According to r²SCAN, Sc3SiSe2 [C2/m] has a cell volume per atom of 20.6 Å³/atom.